rhombohedral Pt2HgSn4 [R-3m] / r2SCAN meta-GGA / formation enthalpy -0.34 eV/atom
Ca3MgO12 [C2] / DFT-LDA (remark: doubtful: it includes the strain energy of another functional's geometry) / formation enthalpy -1.70 eV/atom
C4H9Cl2F3O3PTeSb [P21/c] / vdW-DF-cx (remark: doubtful: it includes the strain energy of another functional's geometry) / formation enthalpy -0.64 eV/atom
PtZnPb2O6 [R3], R3 order with 47% unlike pairs / MACE-MPA-0 (machine-learned potential) / formation enthalpy -1.05 eV/atom
Ga2Se3 [Pnma] / rev-vdW-DF2 / formation enthalpy -0.47 eV/atom; vs experimental value: Ga2Se3 (phase not stated): formation enthalpy = -0.841 eV/atom (298 K, emf cell)
tetragonal La5OsSe4 [I4/m] / HSE06 hybrid DFT / formation enthalpy -1.77 eV/atom
tetragonal Hg2SSe [I41/amd] / r2SCAN meta-GGA (remark: doubtful) / formation enthalpy -0.06 eV/atom
orthorhombic BaCaCd4As4 [Cmmm] / r2SCAN meta-GGA / formation enthalpy -0.62 eV/atom
CaAg2Se2 [P-3m1] / PET-OMAD-S (machine-learned potential) / formation enthalpy -0.83 eV/atom
tetragonal YTiGe [P4/nmm] / HSE06 hybrid DFT / formation enthalpy -0.79 eV/atom
rhombohedral Ba6Zn5O15 [R32] / r2SCAN meta-GGA / formation enthalpy -1.78 eV/atom
tetragonal Ni5MgAs [P4/mmm] / GGA-PBEsol / formation enthalpy -0.17 eV/atom
rhombohedral Pb2STe [R-3m], R-3m atomic arrangement with 38% mixed pairs / GGA-PBEsol / formation enthalpy -0.44 eV/atom
rhombohedral Mg2NiCu3 [R-3m] / RPA@r²SCAN / formation enthalpy -0.15 eV/atom
LiBa2AgAs2 [P-6m2] / N12 / formation enthalpy -0.74 eV/atom
rhombohedral Sn3Si4Ge7 [R3m], R3m atomic arrangement with 29% mixed pairs / r2SCAN meta-GGA / formation enthalpy 0.09 eV/atom
orthorhombic ZrNiSi2 [Pmn21] / optB86b-vdW (remark: doubtful: it includes the strain energy of another functional's geometry) / formation enthalpy -0.64 eV/atom
orthorhombic MgZn5SiO8 [Immm] / SevenNet-0 (machine-learned potential) / formation enthalpy -1.79 eV/atom
PbGe11Si2 [R3m] / r2SCAN meta-GGA / formation enthalpy 0.08 eV/atom
monoclinic La3YAu4Si4 [C2/m] / r²SCAN+SOC (remark: doubtful: it includes the strain energy of another functional's geometry) / formation enthalpy -0.96 eV/atom
rhombohedral TlBiSTe [R3m] / HSE06 hybrid DFT / formation enthalpy -0.36 eV/atom
Hf2AuNiCu2In2 [P-4m2] / SevenNet-l3i5 (machine-learned potential) / formation enthalpy -0.32 eV/atom
tetragonal VCu3 [P4/mmm] / MACE-MPA-0 (machine-learned potential) / formation enthalpy 0.07 eV/atom
rhombohedral K2InBiI6 [R3] / HSE06 hybrid DFT / formation enthalpy -1.04 eV/atom